DFT results

Task: estimate the PBE0-D3(BJ)/SMD//B3LYP-D4 result for F⁻-induced Si–O bond scission in the SiO<sub>2</sub> model cluster SiF<sub>3</sub>-OSiH<sub>3</sub> in water (6 further explicit waters, etchant at 1 mol/L, associative path) (remark: this method missed its lab check; in ωB97M-V/SMD it lies below a neighboring minimum, so is no barrier from that side).
Answer: Gibbs energy of the third transition state relative to the separated reactants (H transfer, 25 °C) -15.1 kJ/mol and Gibbs energy of the fourth transition state relative to the separated reactants (H transfer, 25 °C) -14.6 kJ/mol

Q: What does r2SCAN-D4/SMD//B3LYP-D4 give for aqueous Al-P scission with HF as the etching species (AlCl₂(H₂O)-PH₂ cluster for AlP) (3 extra explicit H2O, [etchant] = 1 M, incoming ligand coordinates to the metal first) (remark: this method missed its lab check; in ωB97M-V/SMD it lies below a neighboring minimum, so is no barrier from that side; includes the metal's uptake of water; the metal may hold too few waters)?
A: The Gibbs energy of the third transition state relative to the separated reactants (Al-P breaks, 25 °C) is -99.5 kJ/mol.

Q: What does r2SCAN-D4/SMD//B3LYP-D4 give for the reaction Hf(OH)<sub>3</sub>-OHf(OH)<sub>3</sub> + HO<sub>2</sub>⁻ (aq, Hf-O cleavage, anion O-O bond kept, HfO<sub>2</sub> cluster model) (3 further explicit waters, etchant at 1 mol/L, a path on which the metal first binds the new group) (remark: this method missed its lab check; in ωB97M-V/SMD it lies below a neighboring minimum, so is no barrier from that side; includes the metal's uptake of water; the metal may hold too few waters; forms with a further bridge, which can be much lower, were left out)?
A: The Gibbs energy of the third transition state relative to the separated reactants (H transfer, 25 °C) is -155.0 kJ/mol.

Q: What does ωB97M-V/C-PCM//B3LYP-D4 give for Si-Ge bond breaking by HF(aq) in SiGe modeled as a Si(GeH<sub>3</sub>)(OH)<sub>2</sub>-GeH<sub>3</sub> cluster (2 further explicit waters, etchant at 1 mol/L, associative path) (remark: this method missed its lab check; in ωB97M-V/SMD it lies below a neighboring minimum, so is no barrier from that side)?
A: The Gibbs energy of the third transition state relative to the separated reactants (2 H transfers, 25 °C) is 55.4 kJ/mol.

Q: What does PBE0-D3(BJ)/SMD//B3LYP-D4 give for Si-O bond breaking by HF(aq) in SiO<sub>2</sub> modeled as a SiF<sub>3</sub>-OSi(OH)<sub>3</sub> cluster (1 further explicit water, etchant at 1 mol/L, associative path) (remark: this method missed its lab check; no saddle was found, so a constrained structure stands in for it)?
A: The Gibbs energy of the third transition state relative to the separated reactants (Si-O breaks, 25 °C) is 40.6 kJ/mol.

Task: estimate the PBE0-D3(BJ)/SMD//B3LYP-D4 result for aqueous Si–Si bond cleavage in Si(SiH<sub>3</sub>)<sub>2</sub>F-SiH<sub>3</sub> (a cluster model of silicon) by H2O with the assistance of NH<sub>3</sub> (3 further explicit waters, etchant at 1 mol/L, associative path) (remark: this method missed its lab check; in ωB97M-V/SMD it lies below a neighboring minimum, so is no barrier from that side).
Answer: Gibbs energy of the third transition state relative to the separated reactants (H transfer, 25 °C) 41.5 kJ/mol

Task: estimate the ωB97M-V/SMD//B3LYP-D4 result for the acetic-acid-assisted wet-etch step in which water cleaves the Si-O bond of SiF<sub>3</sub>-OSi(OH)<sub>3</sub>, a cluster representing SiO<sub>2</sub> (3 further explicit waters, etchant at 1 mol/L, associative path) (remark: this method missed its lab check; in ωB97M-V/SMD it lies below a neighboring minimum, so is no barrier from that side).
Answer: Gibbs energy of the third transition state relative to the separated reactants (2 H transfers, 25 °C) 19.8 kJ/mol

Q: What does ωB97M-V/C-PCM//B3LYP-D4 give for aqueous HF etching of the Si–O bond of Si(OH)<sub>3</sub>-OC(O)CH<sub>3</sub> (cluster model of deposited SiO<sub>2</sub>) (3 further explicit waters, etchant at 1 mol/L, associative path) (remark: this method missed its lab check; in ωB97M-V/SMD it lies below a neighboring minimum, so is no barrier from that side)?
A: The Gibbs energy of the third transition state relative to the separated reactants (Si-O breaks and H transfer, 25 °C) is 6.2 kJ/mol.

Task: estimate the ωB97M-V/SMD//B3LYP-D4 result for the Si–Si bond-breaking reaction of NH<sub>4</sub>⁺/F⁻ with SiHF<sub>2</sub>-SiH<sub>3</sub>, a cluster model for silicon, in water (3 further explicit waters, etchant at 1 mol/L, its parts already together, associative path) (remark: this method missed its lab check; in ωB97M-V/SMD it lies below a neighboring minimum, so is no barrier from that side).
Answer: Gibbs energy of the third transition state relative to the separated reactants (2 H transfers, 25 °C) 30.0 kJ/mol

Q: What does r2SCAN-D4/SMD//B3LYP-D4 give for Si–O bond cleavage in Si(OH)<sub>2</sub>F-OH by H2O in the aqueous phase (3 further explicit waters, in pure water, associative path) (remark: this method missed its lab check; in ωB97M-V/SMD it lies below a neighboring minimum, so is no barrier from that side)?
A: The Gibbs energy of the third transition state relative to the separated reactants (H transfer, 25 °C) is 30.1 kJ/mol.

Q: What does LC-ωPBE-D3(BJ)/SMD//B3LYP-D4 give for the aqueous cleavage of the Si-N bond of Si(NH2)3-NHSiH3 (a cluster model of silicon nitride) by water (helped by H3PO4) (3 further explicit waters, etchant at 1 mol/L, associative path) (remark: this method missed its lab check; in ωB97M-V/SMD it lies below a neighboring minimum, so is no barrier from that side)?
A: The Gibbs energy of the third transition state relative to the separated reactants (H transfer, 25 °C) is -55.2 kJ/mol.

Task: estimate the r2SCAN-D4/SMD//B3LYP-D4 result for the reaction TaO(OH)<sub>2</sub>-OTaO(OH)<sub>2</sub> + HO<sub>2</sub>⁻ (aq, Ta-O cleavage, anion O-O bond kept, Ta<sub>2</sub>O<sub>5</sub> cluster model) (3 further explicit waters, etchant at 1 mol/L, a path on which the metal first binds the new group) (remark: this method missed its lab check; in ωB97M-V/SMD it lies below a neighboring minimum, so is no barrier from that side; includes the metal's uptake of water; the metal may hold too few waters; forms with a further bridge, which can be much lower, were left out).
Answer: Gibbs energy of the third transition state relative to the separated reactants (H transfer, 25 °C) -166.9 kJ/mol

Q: What does r2SCAN-D4/SMD//B3LYP-D4 give for Ge-Ge bond cleavage by HF in the germanium cluster model Ge(OH)<sub>2</sub>F-GeH<sub>3</sub> in water (3 further explicit waters, etchant at 1 mol/L, associative path) (remark: this method missed its lab check; in ωB97M-V/SMD it lies below a neighboring minimum, so is no barrier from that side)?
A: The Gibbs energy of the third transition state relative to the separated reactants (2 H transfers, 25 °C) is 145.7 kJ/mol.

Q: What does ωB97M-V/SMD//B3LYP-D4 give for the breaking of the Si-N bond of the SiN_x model cluster Si(NHSiH<sub>3</sub>)<sub>2</sub>(OH)-NHSiH<sub>3</sub> by the H<sub>3</sub>PO<sub>4</sub>/H<sub>3</sub>O⁺ pair in water (3 further explicit waters, etchant at 1 mol/L, its parts already together, associative path) (remark: this method missed its lab check)?
A: The Gibbs energy of the third transition state relative to the separated reactants (Si-N breaks, 25 °C) is 10.2 kJ/mol and the Gibbs energy of the product complex relative to the separated reactants (25 °C) is -27.8 kJ/mol.

Q: What does ωB97M-V/SMD//B3LYP-D4 give for Si–O bond scission in Si(OH)<sub>3</sub>-OSi(OH)<sub>2</sub>F, a molecular model of SiO<sub>2</sub>, via acidic hydrolysis with H<sub>3</sub>O⁺ in water (3 further explicit waters, etchant at 1 mol/L, associative path) (remark: this method missed its lab check; a structure keeps a stray imaginary mode; probably too high, as the hydronium must stay beside the bond)?
A: The Gibbs energy of the third transition state relative to the separated reactants (Si-O breaks and H transfer, 25 °C) is 88.9 kJ/mol.

Task: estimate the ωB97M-V/C-PCM//B3LYP-D4 result for neutral Si–O bond hydrolysis in SiF<sub>3</sub>–OSi(OH)<sub>3</sub> (SiO<sub>2</sub> cluster model) in water (1 further explicit water, in pure water, associative path) (remark: this method missed its lab check; the vibrations don't confirm a saddle).
Answer: Gibbs energy of the third transition state relative to the separated reactants (H transfer, 25 °C) 58.7 kJ/mol